PbTiS2 (space group R-3m) by r²SCAN → DOS at EF with SOC 0.58 per eV per atom
Ba3La3ScTe8 (space group R-3m) by r²SCAN+rVV10 → DOS at EF with SOC 0.39 per eV per atom
Zr4GeC2Sb (space group P-6m2) by r²SCAN → DOS at EF with SOC 0.48 per eV per atom
Ti2Pd9Sb (space group P4/mmm) by r²SCAN → DOS at EF with SOC 0.40 per eV per atom
Sc2IrPt (space group P4/mmm) by r²SCAN → DOS at EF with SOC 0.38 per eV per atom, cohesive energy with SOC 6.07 eV per atom
Rb2Au3Tl (space group Pmma) by r²SCAN → DOS at EF with SOC 0.10 per eV per atom
Ca8IrSn2 (space group C2/m) by r²SCAN → DOS at EF with SOC 0.45 per eV per atom
Sr6PtAg5 (space group Cmmm) by r²SCAN → DOS at EF with SOC 0.70 per eV per atom
Hf2Ni3 (space group I4/mmm) by r²SCAN → DOS at EF with SOC 0.47 per eV per atom, cohesive energy with SOC 5.58 eV per atom
TiWFe4 (space group F-43m) by r²SCAN → DOS at EF with SOC 1.00 per eV per atom, cohesive energy with SOC 5.08 eV per atom
Li3La3PbSn2 (space group P-62m) by r²SCAN → DOS at EF with SOC 0.06 per eV per atom
Mg2Ir3PtGe4 (space group P-4m2) by r²SCAN → DOS at EF with SOC 0.39 per eV per atom
Ta2Nb3Ru2 (space group C2/m) by r²SCAN → DOS at EF with SOC 0.51 per eV per atom, cohesive energy with SOC 6.90 eV per atom
LaAu11Zn (space group C2/m) by r²SCAN → DOS at EF with SOC 0.28 per eV per atom
Ba3NiSn4 (space group Pmmn) by r²SCAN → DOS at EF with SOC 0.68 per eV per atom
AgAu4Zn2Al (space group R-3m) by r²SCAN → DOS at EF with SOC 0.25 per eV per atom
Sc4GaSnO (space group Cmcm) by r²SCAN → DOS at EF with SOC 0.54 per eV per atom
Ca3AuSb2 (space group Pnma) by r²SCAN+rVV10 → DOS at EF with SOC 0.30 per eV per atom
AgBiGeTe3 (space group Imm2) by r²SCAN+rVV10 → DOS at EF with SOC 0.06 per eV per atom
RuRhPt (space group Pmmn) by r²SCAN → DOS at EF with SOC 1.18 per eV per atom, cohesive energy with SOC 5.51 eV per atom
SrCuAgSn2 (space group I-4m2) by r²SCAN → DOS at EF with SOC 0.32 per eV per atom
Zr3Bi2Sb (space group Cmcm) by r²SCAN+rVV10 → DOS at EF with SOC 0.54 per eV per atom
BaPd4Au8 (space group I4/mmm) by r²SCAN → DOS at EF with SOC 0.37 per eV per atom
ScZrTe2 (space group P4mm) by r²SCAN+rVV10 → DOS at EF with SOC 0.19 per eV per atom
CaCu9Sn2 (space group P4/mbm) by r²SCAN → DOS at EF with SOC 0.32 per eV per atom
Ca2TaPt4Ge3 (space group P-4m2) by r²SCAN → DOS at EF with SOC 0.62 per eV per atom
TaPd2Pt5 (space group I4/mmm) by r²SCAN → DOS at EF with SOC 0.89 per eV per atom
Co2Sn13 (space group P-1) by r²SCAN → DOS at EF with SOC 0.36 per eV per atom
Zr2Pt9Au (space group P4/mmm) by r²SCAN → DOS at EF with SOC 0.66 per eV per atom
RbCr2HfO8 (space group C2/m) by r²SCAN+U → DOS at EF with SOC 0.24 per eV per atom
Fe6Ni5Ir (space group Cmmm) by r²SCAN → DOS at EF with SOC 0.71 per eV per atom, cohesive energy with SOC 4.83 eV per atom
Na2TlCeSe4 (space group P2/m) by r²SCAN+rVV10 → DOS at EF with SOC 0.72 per eV per atom